Q: What does EAM (force field) give for D022 TaNi<sub>3</sub> (biaxial ε<sub>∥</sub> = -1.2%, (001) plane)?
A: The lowest optical phonon at the zone centre (negative if imaginary) is 158.6 cm⁻¹.

Task: estimate the LDA result for Ti<sub>2</sub>AlRh [P4/mmm, tetragonal].
Answer: lowest optical phonon at the zone centre (negative if imaginary) 146.2 cm⁻¹

Task: estimate the r2SCAN result for RbMgTlF<sub>4</sub> [I4mm, tetragonal].
Answer: lowest optical phonon at the zone centre (negative if imaginary) 52.62 cm⁻¹, mean electronic relative permittivity 2.624, long-wavelength refractive index (mean over directions) 1.620 and birefringence (extraordinary less ordinary index) -0.055

Q: What does r2SCAN give for ordered Cd<sub>0.5</sub>Zn<sub>0.5</sub>SnAs<sub>2</sub> [I-4, tetragonal] (under 6 GPa pressure)?
A: The lowest optical phonon at the zone centre (negative if imaginary) is 41.30 cm⁻¹.